Computed values

We ran ωB97M-V//ωB97X-D3(BJ) on the gas-phase ion-pair formation e⁻ + Ni(dmap)2 → Ni(dmap)⁻ + dmap⁺ (rearranged) + e⁻ (dmap: 1-dimethylamino-2-propoxo) (remark: not checked against measurements; a ground state's spin is unsure) and found that its reaction threshold energy from thermochemistry at 0 K is 9.02 eV.

We ran PBEsol ΔSCF on r2SCAN+rVV10 geometries on a surface Co atom (bonded to 9 Co, and to Cl of the adsorbate; level with the adsorbate-free surface's top heavy atom; one of 2 alike) beside reacted ClF3 (split into Cl (on Co) and 3 × F (on Co)) on bare Co(0001) (coverage 1.19 per nm²) (remark: its lab check passed, but had no case like this; its calibration, in a metal, may not carry over; other products may be lower; about the mean of a spin-split line) and found that its Co 2p3/2 binding energy (referenced to the Fermi level, calibrated to one measured line) is 778.09 eV.

When one Cu atom on free-standing monolayer 1T-PtSe2 with one Pt vacancy is calculated with RPBE on r2SCAN+rVV10 geometries (remark: not checked against measurements; may not be converged; a trap on the path costs more to leave; from below, a trap on the path costs more to leave; leaving the opening costs more), the penetration barrier from below, relative to the landing site is 0.90 eV.

When Li in an interstitial position in β-N<sub>4</sub>Si<sub>3</sub> (BTE-RTA, T = 300 K, q = +1, n<sub>def</sub> = 1e20 cm⁻³, carrier-phonon scattering not included) is calculated with r2SCAN + T-matrix and Boltzmann transport (remark: this method missed its lab check on dopants that give free carriers; the defect's scattering is probably a little low; this method makes the pure crystal's conductivity far too high; rough, as an atom is too loosely held to be harmonic), the frequency below which phonons carry 50% of the heat is 4.8 THz and the phonon MFP Λ at κ<sub>cum</sub>/κ<sub>L</sub> = 50% is 250 nm.

When the gas-phase reaction SiH3(CH2Ph) → SiH3 + CH2Ph is calculated with a collision-limit estimate on r2SCAN-D4//PBE0-D3(BJ) (remark: not checked against measurements), the log₁₀ of the upper-bound high-pressure-limit rate coefficient in s⁻¹ at 200 °C is -12.4, the log₁₀ of the upper-bound high-pressure-limit rate coefficient in s⁻¹ at 300 °C is -7.0 and the log₁₀ of the upper-bound high-pressure-limit rate coefficient in s⁻¹ at 400 °C is -3.2.

We ran r²SCAN on Pb at the Si position in alpha-quartz O<sub>2</sub>Si (spin state with total moment 1 μB for defect charge -1 and 0 μB for defect charge -2) (remark: such values missed their lab check) and found that its structural relaxation energy of the q = -1 state from the atomic positions of the q = -2 state is 1.75 eV and its structural relaxation energy of the q = -2 state from the atomic positions of the q = -1 state is 1.60 eV.

When heavily As-doped 4H-SiC (P6_3mc) with 2.78% substitution on the Si sublattice (1.3×10²¹ cm⁻³) (r2SCAN cell dimensions of the dopant-free crystal, periodic neutral dopants, k site 4-fold coordinated by C, local point group 3m, spin-orbit effects excluded) is calculated with TASK on r2SCAN geometries (remark: not checked against measurements; another form is close in energy, and other methods may prefer it), the E<sub>F</sub> − E<sub>CBM</sub> is 0.393 eV.

When S at the N position in h-BN (P6<sub>3</sub>/mmc) is calculated with DD-RSH-CAM (remark: this method missed its lab check on levels), the full width at half maximum of the emission band at room temperature for hole capture at charge 0 is 0.59 eV.

We ran detailed balance with unit sticking on rev-vdW-DF2 on adsorbed CH<sub>2</sub>CCH<sub>2</sub> on Ir(111) (remark: this method missed its lab check on binding energies) and found that its log10 k<sub>des</sub>(200 °C) in s⁻¹ is -9.6, its log10 k<sub>des</sub>(300 °C) in s⁻¹ is -4.8 and its log10 k<sub>des</sub>(400 °C) in s⁻¹ is -1.5.

When interstitial O in a stack of amorphous Al2O3 between Pt(111) electrodes (3.9 Å inside the electrode from interface 1, 9.9×10¹³ per cm²) is calculated with r²SCAN (remark: one site in one model; includes a wider rearrangement of the stack; not checked against measurements), the E<sub>f</sub>(E<sub>F</sub>,electrode) relative to molecular O<sub>2</sub> is 0.88 eV.

When Ge at the Si position in 3C-CSi (F-43m) (neutral defects at 1e20 cm⁻³) is calculated with HSE06 (partly with r2SCAN force constants) + T-matrix and Boltzmann transport (remark: the same calculation in r2SCAN missed its lab check), the defect contribution to the mean phonon scattering rate at 2 THz is 0.20 ns⁻¹, the defect contribution to the mean phonon scattering rate at 3 THz is 1.4 ns⁻¹, the defect contribution to the mean phonon scattering rate at 4 THz is 7.1 ns⁻¹, the defect contribution to the mean phonon scattering rate at 6 THz is 170 ns⁻¹, the defect contribution to the mean phonon scattering rate at 8 THz is 110 ns⁻¹ and the defect contribution to the mean phonon scattering rate at 12 THz is 51 ns⁻¹.

We ran LAK ΔSCF on r2SCAN geometries on an O atom (neighbours In at 2.04 Å (which has 5 O), In at 2.08 Å (6 O), In at 2.11 Å (6 O); 2.63 Å from the defect) at interstitial H (charge -1; as H on metal; nearest metals In at 1.8 Å, In at 2.1 Å, Ga at 2.9 Å, In at 3.0 Å and Ga at 3.4 Å) in amorphous In-Ga-Zn oxide (In:Ga:Zn = 2:3:1) (remark: not checked against measurements; a learned potential made the glass; usually not the lowest form at this charge; without the cell's charged background, about 0.2 eV higher per unit of positive charge) and found that its O 1s core-level binding energy shift relative to the O average in the defect-free film is -0.91 eV.

We ran r2SCAN+rVV10 on one H2O molecule in non-crystalline HfO<sub>2</sub> (static structure, most stable location in one simulation box, center-to-nearest-atom distance in undisturbed glass: 2.45 Å, shortest contact: H···O 1.56 Å) (remark: a learned potential made the glass; for the intact gas, which may also react with the glass) and found that its net molecular charge (Bader) is 0.01 e, its max. bond length (molecule) is 1.024 angstrom, its maximum displacement d<sub>max</sub> of any glass atom is 0.23 angstrom and its glass strain energy is 0.57 eV.

When the gas-phase reaction TeBr → Te + Br is calculated with PBE0-D3(BJ) (remark: spin-orbit coupling is treated only roughly), the ΔH<sub>diss</sub>(298 K) of the bond is 229.2 kJ mol⁻¹ and the reaction entropy ΔS<sub>r</sub> (298 K, 1 bar) is 94 J/(mol K).

We ran r²SCAN on the O atom occupying a grain-boundary interstice in hcp Ru, asymmetric 77° boundary, (9 -5 -4 -3)/(-3 8 -5 -7) (116 sites prescreened with a machine-learned potential, this one at rank 47 from the most stable, 1.09 solute atoms per square nanometre) (remark: not checked against measurements) and found that its solute energy relative to that at its most favourable site in bulk Ru (negative values indicate a segregation tendency) is -1.03 eV.

We ran PBE0-D3(BJ) on the gas-phase reaction GaMeCl2 → GaCl2 + Me (remark: not checked against measurements) and found that its ΔH<sub>diss</sub>(298 K) of the bond is 306.2 kJ mol⁻¹ and its reaction entropy ΔS<sub>r</sub> (298 K, 1 bar) is 147 J/(mol K).

When Si on Al's site next to a vacancy of O in alpha-Al2O3 (R-3c) (charge 0, spin 1/2, about C1 symmetry, nucleus: O with 1 Si at 1.78 Å and 3 Al at 1.86 to 2.03 Å, 1.78 Å from the atom with the most spin) is calculated with PBEsol on HSE06 geometries (remark: this charge is never the stable one), the ¹⁷O A<sub>iso</sub> is -41.6 MHz, the oxygen-17 anisotropic hyperfine constant b, defined by A∥ = a + 2b is -4.40 MHz, the ¹⁷O quadrupole coupling constant is 2.90 MHz and the spin density integrated over the atom's Voronoi cell is 0.028 electrons.

We ran LAK on r2SCAN geometries on an O atom (bonded to 3 Ga at 1.84 to 1.94 Å) (the 2nd highest in coupling of 3 such) in amorphous Ga-Zn-O with Ga:Zn = 5:1 (pristine, quenched model 1) (remark: such values missed their lab check; a learned potential made the glass) and found that its C_Q (e²qQ/h) of ¹⁷O is 5.75 MHz.

When a short-circuited thin-film capacitor of (001)-oriented P4mm BaTiO<sub>3</sub> contacted by the SrO planes of two SrRuO<sub>3</sub>(001) electrodes (17 cation planes thick, ending in TiO2, cubic perovskite SrRuO3 strained to fit the film, abrupt single-domain model, with Zr in place of all the outermost cations at its top interface, polarized away from the top interface) is calculated with LDA on r2SCAN+rVV10 geometries (remark: not checked against measurements; a band edge is near the Fermi level in r2SCAN+rVV10, so carriers may spill into the film), the change in conduction band offset at the top electrode relative to the stoichiometric interface is -0.20 eV.

When Zn at the Ge position in rutile GeO<sub>2</sub> is calculated with HSE06 (remark: a further charge may be stable), the highest stable charge state is 0.00 e and the lower limit of the stable charge states is -2 e.

When InMe3 adsorbed on fluorinated monoclinic ZrO2(-111), with 18.0 F per nm² (molecular adsorption, coverage 0.75 nm⁻²) is calculated with r2SCAN+rVV10 (remark: partly dissociated, with a bond stretched by over 18%; the surface is metastable, as it has a lower form; at best metastable, as a reacted form is lower in r2SCAN+rVV10; a bond of the surface opens), the sum of the net atomic Bader charges over the adsorbate is 0.33 e and the ΔE<sub>vac</sub> on adsorption is -1.29 eV.

We ran r2SCAN ΔSCF on a Zn atom (with a share of the trapped electrons; neighbours O at 1.90, 1.94 and 1.99 Å; nearest metal In at 2.66 Å; 2.36 Å from the defect) at interstitial H (charge -1; as a hydroxyl; nearest metals Zn at 2.4 Å, Zn at 2.4 Å, In at 2.5 Å, In at 2.6 Å and Zn at 3.4 Å) in amorphous In-Zn-O with In:Zn = 1:3 (remark: not checked against measurements; a learned potential made the glass; it may ionize in a larger cell; metals trap two of the electrons, and in HSE06 such forms are almost never as stable as charge +1; without the cell's charged background, about 0.2 eV higher per unit of positive charge) and found that its Zn 2p core-level binding energy shift relative to the Zn average in the defect-free film is -0.40 eV.

When wurtzite Ga<sub>0.75</sub>Sc<sub>0.25</sub>N with 16.7% B on the cation sublattice (zero pressure, one Ga<sub>28</sub>Sc<sub>12</sub>B<sub>8</sub>N<sub>48</sub> SQS) is calculated with PBEsol (remark: not checked against measurements), the lattice parameter a is 3.175 angstrom and the lattice constant c is 5.037 angstrom.

When Al(dmap) adsorbed on Al-terminated θ-CuAl2(001) precovered with 10.9 O per nm² (1.46 nm² cell, dmap: 1-dimethylamino-2-propoxide) is calculated with RPBE//rev-vdW-DF2 (remark: the same calculation in rev-vdW-DF2 missed its lab check on clean surfaces; the surface itself rearranges; the layer rearranges into a lower form than its reference; the layer has a lower arrangement that the search missed; may include a further rebuilding of the surface), the ΔE<sub>f</sub> (vs. Al(s), CH<sub>4</sub>(g), H<sub>2</sub>O(g), NH<sub>3</sub>(g), H<sub>2</sub>(g)) is 3.22 eV and the adsorption energy penalty vs. the clean surface (positive = weaker binding) is -1.33 eV.

We ran rev-vdW-DF2//r2SCAN+rVV10 on the reaction SiH2Cl* + H* → SiH2* + HCl(g) (elimination from an adsorbed fragment; the group's Cl leaves with the other site's H, and its Si atom bonds to that site) at neighbouring atoms of two dimers in one row (Ge-SiH2Cl and Ge-H) on H-terminated Si(001)-(2×1) except at the reaction site (lateral cell area of 2.36 nm²) (remark: not checked against measurements) and found that its E<sub>a</sub> (relative to the path's starting point) is 2.43 eV and its backward barrier from the adsorbed products is 0.91 eV.

When an Al atom (in CH3AlCl; bonded to C and Cl, and to Ni and Si of the surface) of reacted AlMe2Cl (split into CH3AlCl (on Ni and Si) and CH3 (on Si)) on clean NiSi(010) surface (indexed in Pnma with b as the shortest axis) (at a coverage of 0.89/nm²) is calculated with r2SCAN on r2SCAN+rVV10 geometries (remark: the thin slab distorts; the surface is metastable, as it has a lower form; other products may be lower), the atoms-in-molecules (AIM) charge on Al in the ground state is 2.11 e, the Q<sub>Bader</sub> of Al (final state, incl. core-hole charge) is 1.24 e and the core-hole-induced increase in the adsorbate's Bader electron count (overestimates CT) is 1.61.

We ran ωB97X-D3(BJ) on the addition MoOCl<sub>4</sub>(g) + HI(g) → Mo(OH)Cl<sub>4</sub>I(g) and found that its internuclear distance R(H-I) of the ruptured bond in the reaction product is 2.66 angstrom, its MBO of the broken H–I bond in the product is 0.04, its product Mo-I bond length (bond formed by the reaction) is 2.70 angstrom, its product Mayer bond order for the newly created Mo–I bond is 1.14, its product H-O bond length (bond formed by the reaction) is 0.97 angstrom and its product Mayer bond order for the newly created H–O bond is 0.91.

We ran DLPNO-CCSD(T)/CBS//B3LYP-D4 plus ωB97M-V/SMD solvation on the aqueous cleavage of the Si-Br bond of Si(SiH3)3-Br (a cluster model of silicon after a halogen's etch) by F⁻ (3 further explicit waters, etchant at 1 mol/L, associative path) (remark: this method missed its lab check) and found that its Gibbs free energy of association of the separated reactants into the reactant complex at 25 °C is 60.4 kJ mol⁻¹, its G(adduct intermediate) − G(separated reactants) at 25 °C is -29.0 kJ mol⁻¹ and its Gibbs free energy change from the separated reactants to the product complex at 25 °C is -34.8 kJ mol⁻¹.

When the dissociative attachment process e + Rh(O)H<sub>2</sub> → O⁻ + RhH<sub>2</sub> in the gas phase is calculated with CCSD(T)//ωB97X-D3(BJ) (remark: not checked against measurements; some of this molecule's thresholds have a large triples correction), the reaction threshold energy from thermochemistry at 0 K is 2.10 eV.

When Ir single atom on defective free-standing 1H-MoSe<sub>2</sub> monolayer with one missing Mo atom is calculated with rev-vdW-DF2 on r2SCAN+rVV10 geometries (remark: not checked against measurements; a trap on the path costs more to leave; leaving the opening costs more), the permeation barrier across the sheet, referenced to the landing site is 0.12 eV.

When a substitutional chlorine impurity (Cl_O) in an amorphous oxide of In and Ga in the atomic ratio 2:1 (at the oxygen site with four indium nearest neighbours at 2.08, 2.14, 2.15 and 2.40 Å prior to defect formation) is calculated with HSE06 (relaxed in HSE06) (remark: a learned potential made the glass; not checked against measurements; one site in one model), the V_O filling energy per ½Cl<sub>2</sub> (charge 0 vacant, +1 occupied, ε<sub>F</sub> at the CBM, negative if energy is released) is -0.97 eV and the V_O filling energy per ½Cl<sub>2</sub> (charge +2 vacant, +1 occupied, ε<sub>F</sub> at the CBM, negative if energy is released) is -0.75 eV.

We ran HSE06 ΔSCF on r2SCAN+rVV10 geometries on a C atom (bonded to 2 H, N and C; one of 2 alike) of gaseous (diethylamino)silane (SiH3(NEt2)) (free gas-phase molecule) and found that its C 1s binding energy (referenced to the vacuum level, calibrated to one measured line) is 291.40 eV and its E<sub>B</sub>(C 1s) − E<sub>B</sub>(C 1s of C bonded to 4 H in gas-phase CH<sub>4</sub>) is 0.56 eV.